First-principles data

* SnSi3 (Pmma), (100) surface, 7.9 Å film, hydrogen-capped: SevenNet-l3i5 (machine-learned potential) γ (relative to bulk and molecular H2) 0.278 J m-2
* Si (C2/m, no. 12), (001) slab, 11.1 Å slab, dangling bonds saturated with H: r²SCAN E_vac − E_VBM 5.15 eV
* GaInAl2P3As (Cm, no. 8), Zn_Al (next to 2 As and 2 P), 1 of 12 replaced: DFT-LDA (remark: doubtful: it includes the strain energy of another functional's geometry) substitutional energy 1.35 eV
* MoRe2O9 (Cmmm, no. 65), N_O (site 3 of 4), 1 of 18 replaced: GGA-PBE unit-cell parameter a 7.375 Å, b-axis length 12.89 Å, unit-cell parameter c 3.798 Å, ⟨d⟩ from the doped site to its 2 NNs 1.861 Å, change in average atomic volume 0.573 %
* cubic Laves phase Co2Ti, Zr_Ti, 1 of 8 replaced: GGA-PBEsol density of electronic states g(E) within roughly 0.4 eV on either side of the Fermi level 1.377 states/eV per atom
* InAl3As4 (P-43m, no. 215): r²SCAN (remark: doubtful: it includes the strain energy of another functional's geometry) heat of formation -0.57 eV/atom
* SnMoSi (P3_212, no. 153), (0001) slab, 4.7 Å thick layer: GGA-PBEsol work function φ 4.36 eV
* InNi2Sb (Pmn2_1, no. 31), (100) slab, 3.8 Å thick layer: DFT-LDA (remark: doubtful: it includes the strain energy of another functional's geometry) surface energy γ 1.21 J m-2
* Al2GaP2As (Cm, no. 8): r²SCAN hole effective mass (harmonic mean over directions) 0.287 m_e
* TiHfGeSi3 (C2, no. 5): PET-OMat-S (machine-learned potential) volume 15.7 Å3/atom
* PdFe (R-3m, no. 166): GGA-PBEsol density of electronic states g(E) within roughly 0.2 eV on either side of the Fermi level 0.853 states/eV per atom, avg. Fermi velocity v_F 3.925 10⁵ m/s, spin polarization near the Fermi level -66.73 %, largest atomic spin magnetic moment 2.937 Bohr magnetons [experimental value: PdFe (CuAu type, P4/mmm): ordered moment 2.9 μB (for Fe, ordered state)]
* WTa3Ge4Si4 (Cm, no. 8): r²SCAN density of electronic states g(E) within roughly 0.4 eV on either side of the Fermi level 0.235 states/eV per atom, mixing energy relative to WGeSi and TaGeSi in the Cm structure -13.14 meV atom⁻¹